First-principles data

r²SCAN+rVV10 gives cubic antiperovskite potassium auride oxide (110) with a hexagonal vanadium phosphide (10-10) overlayer (remark: this method failed a lab check: work of separation) a separation work of 0.454 J/m^2.
r²SCAN+rVV10 with HSE06 band edges predicts that P63/mmc NiSb(10-10) on Pna21 ZnGeN2(010) (remark: this method failed a lab check: a barrier's change between two metals on one substrate) has an electron injection barrier of 1.48 eV and a hole injection barrier of 1.78 eV.
r²SCAN+rVV10 with HSE06 band edges predicts that GeS on WSe2 (remark: this method failed a lab check: barrier for holes) has a valence band offset of WSe2 with respect to GeS of 0.238 eV.
r²SCAN+rVV10 with HSE06 band edges predicts that the cubic cesium hexafluorogermanate (111)/trigonal palladium thiophosphate (0001) heterojunction has a valence band offset of Cs2GeF6 with respect to Pd3P2S8 of -2.33 eV and a conduction band offset of Cs2GeF6 with respect to Pd3P2S8 of 3.94 eV.
r²SCAN+rVV10 gives an iridium (111) contact to single-layer α-In2Se3 (octahedral indium down) (remark: the sheet didn't stay whole) an unrelaxed W_sep of 1.78 J/m^2, a height of the monolayer above the substrate surface of 2.42 angstrom, a WF of the contact of 5.63 eV and a VL shift on addition of the two-dimensional layer of -1.62 eV.
In experiments on the interface of ZnTe with CdSe (zincblende), the conduction band offset is 1.22 eV (in size, film, type II alignment, x-ray photoelectron spectroscopy) and the valence band offset is 0.64 eV (in size, film, type II alignment, x-ray photoelectron spectroscopy). HSE06 with spin–orbit coupling gives the cadmium selenide/zinc telluride heterojunction (substrate: InP(110)) a conduction band offset of ZnTe with respect to CdSe of 1.53 eV, a valence band offset of CdSe with respect to ZnTe of -0.852 eV, a calculated bandgap of CdSe of 1.30 eV and a calculated bandgap of ZnTe of 1.97 eV.
r²SCAN+rVV10 gives hexagonal Zr3Al3C5 (0001) with a bcc lithium (110) overlayer a separation work of 1.93 J/m^2, a shortest interatomic distance across the interface of 2.13 angstrom and a contact potential difference Φ(Li) − Φ(Zr3Al3C5) of -1.23 eV.
r²SCAN+rVV10 with HSE06 band edges predicts that monolayer phosphorene on Ti3C2Cl2 (remark: this method failed a lab check: a barrier's change between two contacts, against spectra) has an electron injection barrier of 0.703 eV and a hole injection barrier of 0.814 eV.
r²SCAN+rVV10 gives yttrium oxyiodide/zirconium nitride chloride bilayer an interface binding energy of 11.3 meV/Å^2, a vdW gap width of 3.58 angstrom and an interfacial dipole of 0.0439 eV.
r2SCAN meta-GGA predicts that Mn in Cu at 400 K has a ΔG_seg (bulk → GB) of -0.238 eV, a strongest segregation energy of -0.346 eV and an excess volume per solute atom of 3.48 Å³.
r²SCAN+rVV10 gives cubic indium phosphide (111)B with a cubic lithium sulfide (111) overlayer, coincidence cell 2 a separation work of 0.765 J/m^2, a shortest interatomic distance across the interface of 2.41 angstrom and an interfacial dipole of -0.784 eV.
r²SCAN+rVV10 with HSE06 band edges gives a NaCl-type neodymium monosulfide (100) contact to tetragonal strontium orthotitanate (001) (remark: this method failed a lab check: a barrier's change between two metals on one substrate; 4f levels left out) an electron injection barrier of -0.0325 eV and a hole injection barrier of 3.57 eV.
r²SCAN+rVV10 predicts that lanthanum oxybromide/germanium monohydride bilayer has an interface binding energy of 7.21 meV/Å^2, a vdW gap width of 2.73 angstrom and an interfacial dipole of -0.0459 eV.
HSE06 with spin–orbit coupling gives the AlxGa1−xN (x = 0.1875)/In0.3125Al0.5Ga0.1875N heterojunction (substrate: Al0.1875Ga0.8125N(10−10)) a conduction band offset of In0.3125Al0.5Ga0.1875N with respect to Al0.1875Ga0.8125N of -0.507 eV, a calculated bandgap of Al0.1875Ga0.8125N of 3.62 eV and a calculated bandgap of In0.3125Al0.5Ga0.1875N of 2.82 eV.
r2SCAN meta-GGA predicts that PdNi2Si (Cmcm) has a modulus of elasticity in shear of 67 GPa and a Young's modulus of 182 GPa.
r2SCAN meta-GGA gives amorphous Hf2Ta2O9 on GaN (remark: a learned potential made the glass) a dielectric layer mass density of 7.56 g/cm3 and a high-frequency dielectric constant of the insulator of 3.90.
a dielectric-dependent hybrid with spin–orbit coupling predicts that PbZrO3/SrZrO3 on LaInO3(001) has a valence band offset of PbZrO3 with respect to SrZrO3 of 1.31 eV, a calculated bandgap of PbZrO3 of 3.54 eV and a calculated bandgap of SrZrO3 of 5.93 eV.
r²SCAN+rVV10 with HSE06 band edges predicts that a hexagonal magnesium (0001) contact to rhombohedral MgB9N (0001) (remark: this method failed a lab check: a barrier's change between two metals on one substrate) has an electron injection barrier of 1.17 eV and a hole injection barrier of 1.18 eV.
a dielectric-dependent hybrid with spin–orbit coupling predicts that Sr0.5Ca0.5ZrO3/SrZrO3 on PrScO3(001) has a valence band offset of Sr0.5Ca0.5ZrO3 with respect to SrZrO3 of -0.0275 eV, a calculated bandgap of Sr0.5Ca0.5ZrO3 of 6.00 eV and a calculated bandgap of SrZrO3 of 5.88 eV.
r²SCAN+rVV10 gives Re(0001) on Mo2N(101) (anti-anatase structure) an ideal work of separation (W_sep) of 4.38 J/m^2, a W_adh (upper limit 2 × metal surface energy) of 4.38 J/m^2, a contact angle θ of 68.4 deg and an interfacial spacing d of 1.03 angstrom.
r²SCAN+rVV10 predicts that monoclinic Ni3Sn4 (001) with a cubic Laves phase ScNi2 (111) overlayer has a separation work of 2.99 J/m^2, a shortest interatomic distance across the interface of 2.29 angstrom and a contact potential difference Φ(ScNi2) − Φ(Ni3Sn4) of 0.406 eV.
HSE06 with r²SCAN's spin-orbit shift gives hafnium diselenide/platinum ditelluride bilayer (remark: unreliable, as it has next to no gap) a calculated bandgap of PtTe2 of 0.646 eV and a calculated bandgap of HfSe2 of 1.13 eV.
r²SCAN+rVV10 predicts that monoclinic AlWO4 (20-1) with a titanium dioxide (110) [P4_2/mnm] overlayer has a separation work of 2.16 J/m^2, a shortest interatomic distance across the interface of 1.86 angstrom and an interfacial dipole of -0.258 eV.
r²SCAN+rVV10 predicts that rhombohedral KNdS2 (10-14) with a rutile ruthenium dioxide (100) overlayer has a shortest interatomic distance across the interface of 2.30 angstrom and an interfacial dipole of 1.47 eV.